Simulation summary

| formula | symmetry | system | functional | remark | result | experiment |
|---|---|---|---|---|---|---|
| Ag2AlLi | P4/mmm | - | MACE-MPA-0 (machine-learned potential) | - | elastic constant C44 44.60 GPa; Poisson's ratio νH in the Hill approximation 0.333 | - |
| BaSnO2S | P4/mmm | - | MACE-MPA-0 (machine-learned potential) | - | elastic constant C44 34.31 GPa; Poisson's ratio νH in the Hill approximation 0.227; polycrystalline longitudinal sound velocity 4.862 km s⁻¹; transverse elastic wave velocity in the polycrystal 2.888 km s⁻¹; elastic-constant Debye temperature TD 359.7 K | - |
| BiKO2 | R-3m | - | MACE-MPA-0 (machine-learned potential) | - | elastic constant C44 26.96 GPa; Poisson's ratio νH in the Hill approximation 0.281; polycrystalline longitudinal sound velocity 4.199 km s⁻¹; transverse elastic wave velocity in the polycrystal 2.316 km s⁻¹; elastic-constant Debye temperature TD 292.0 K | - |
| ordered AlSe0.5S0.5 | P-6m2 | - | PET-OMat-S+D3(BJ) (machine-learned potential) | - | elastic constant C44 9.14 GPa; Poisson's ratio νH in the Hill approximation 0.258 | - |
| Hg6SSe4Te | P3m1 | on the lattice of Cd6SSe4Te | MACE-MPA-0 (machine-learned potential) | - | elastic constant C44 10.25 GPa; Poisson's ratio νH in the Hill approximation 0.376; polycrystalline longitudinal sound velocity 2.789 km s⁻¹; transverse elastic wave velocity in the polycrystal 1.244 km s⁻¹; elastic-constant Debye temperature TD 133.5 K | - |
| Te8WZr | P422 | - | PET-MAD-S 1.6 (machine-learned potential) | - | elastic constant C44 8.62 GPa; Poisson's ratio νH in the Hill approximation 0.230; polycrystalline longitudinal sound velocity 2.777 km s⁻¹; transverse elastic wave velocity in the polycrystal 1.645 km s⁻¹; elastic-constant Debye temperature TD 173.1 K | - |
| CdCuMg2 | Fm-3m | - | DFT (PBEsol) | - | elastic constant C44 51.56 GPa; Poisson's ratio νH in the Hill approximation 0.333 | - |
| AlAsB3P3 | P3m1 | - | GFN1-xTB (tight binding) | - | elastic constant C44 56.29 GPa; Poisson's ratio νH in the Hill approximation 0.232; empirically predicted hardness HV 11.93 GPa; polycrystalline longitudinal sound velocity 8.336 km s⁻¹; transverse elastic wave velocity in the polycrystal 4.924 km s⁻¹; elastic-constant Debye temperature TD 666.4 K | - |
| CaO3Sr2 | P-3m1 | - | rigid-ion Morse (force field) | - | elastic constant C44 65.93 GPa; Poisson's ratio νH in the Hill approximation 0.270; polycrystalline longitudinal sound velocity 5.742 km s⁻¹; transverse elastic wave velocity in the polycrystal 3.224 km s⁻¹; elastic-constant Debye temperature TD 425.9 K | - |
| NaCl-type TeZn | - | - | DFT (LDA) | - | elastic constant C44 21.06 GPa; Poisson's ratio νH in the Hill approximation 0.325; polycrystalline longitudinal sound velocity 3.842 km s⁻¹; transverse elastic wave velocity in the polycrystal 1.955 km s⁻¹; elastic-constant Debye temperature TD 231.6 K | TeZn (F-43m): Poisson's ratio = 0.3, longitudinal speed of sound = 3.8 km/s (298 K); TeZn (zincblende, F-43m): Debye temperature = 223 K (from elastic constants, low-temperature limit) |
| Al4IrPt3 | R3 | - | PET-OMat-S (machine-learned potential) | - | elastic constant C44 76.02 GPa; Poisson's ratio νH in the Hill approximation 0.326; polycrystalline longitudinal sound velocity 4.808 km s⁻¹; transverse elastic wave velocity in the polycrystal 2.444 km s⁻¹; elastic-constant Debye temperature TD 333.2 K | - |
| Ti2TaWRu4 | P4/mmm | - | PET-OMat-S (machine-learned potential) | - | elastic constant C44 81.80 GPa; Poisson's ratio νH in the Hill approximation 0.415; polycrystalline longitudinal sound velocity 4.923 km s⁻¹; transverse elastic wave velocity in the polycrystal 1.873 km s⁻¹; elastic-constant Debye temperature TD 255.9 K | - |
| InS2Tl-III | - | - | SevenNet-0 (machine-learned potential) | - | elastic constant C44 14.17 GPa; Poisson's ratio νH in the Hill approximation 0.325; polycrystalline longitudinal sound velocity 3.161 km s⁻¹; transverse elastic wave velocity in the polycrystal 1.611 km s⁻¹; elastic-constant Debye temperature TD 184.3 K | - |
| bct Sn | I4/mmm | - | PET-OMAD-S (machine-learned potential) | - | elastic constant C44 18.77 GPa; Poisson's ratio νH in the Hill approximation 0.428 | Sn (I41/amd): Poisson's ratio = 0.33 (293 K, annealed) |
| Co2OS | P3m1 | - | MACE-MPA-0 (machine-learned potential) | doubtful: it relaxed to a cell whose proportions differ from the given one's by over 8% | elastic constant C44 21.80 GPa; Poisson's ratio νH in the Hill approximation 0.364; polycrystalline longitudinal sound velocity 4.652 km s⁻¹; transverse elastic wave velocity in the polycrystal 2.149 km s⁻¹; elastic-constant Debye temperature TD 293.0 K | - |
| rock-salt TiN | Fm-3m | - | DFT (LDA) | - | elastic constant C44 182.3 GPa; Poisson's ratio νH in the Hill approximation 0.229; polycrystalline longitudinal sound velocity 10.41 km s⁻¹; transverse elastic wave velocity in the polycrystal 6.172 km s⁻¹; elastic-constant Debye temperature TD 975.8 K | C44 = 163 GPa (cubic), Poisson's ratio = 0.25, longitudinal speed of sound = 9.4 km/s (Brillouin scattering), transverse speed of sound = 5.72 km/s (Brillouin scattering), Debye temperature = 636 K (B1, calorimetric, computed per mole of metal atoms, not per mole of all atoms, low-temperature specific heat) |
| NW | P63mc | - | PET-OMat-S (machine-learned potential) | - | elastic constant C44 64.59 GPa; Poisson's ratio νH in the Hill approximation 0.361; polycrystalline longitudinal sound velocity 5.546 km s⁻¹; transverse elastic wave velocity in the polycrystal 2.586 km s⁻¹; elastic-constant Debye temperature TD 379.2 K | - |
| Fe5Ni3Pt2 | R-3m | - | EAM (force field) | - | elastic constant C44 51.85 GPa | - |
| CoFeNiPt | P4mm | - | EAM (force field) | - | elastic constant C44 121.4 GPa; Poisson's ratio νH in the Hill approximation 0.356 | - |
| BrPZn2 | R3m | - | DFT (LDA) | - | elastic constant C44 7.79 GPa | - |
| CCdSeZr | P3m1 | - | PET-OMAD-S+D3(BJ) (machine-learned potential) | - | elastic constant C44 12.20 GPa; Poisson's ratio νH in the Hill approximation 0.369; polycrystalline longitudinal sound velocity 3.599 km s⁻¹; transverse elastic wave velocity in the polycrystal 1.641 km s⁻¹; elastic-constant Debye temperature TD 199.3 K | - |
| TaFeAl10 | P312 | - | PET-OMat-S (machine-learned potential) | - | elastic constant C44 74.97 GPa | - |
| CoPdSi | P-62m | - | PET-OMat-S (machine-learned potential) | - | elastic constant C44 103.3 GPa; Poisson's ratio νH in the Hill approximation 0.327; polycrystalline longitudinal sound velocity 5.841 km s⁻¹; transverse elastic wave velocity in the polycrystal 2.963 km s⁻¹; elastic-constant Debye temperature TD 424.0 K | - |
| ordered Ba0.5Sr0.5O | R-3m | fixed BaHgO2 cell | PBE+D3(BJ) | - | elastic constant C44 -47.29 GPa | - |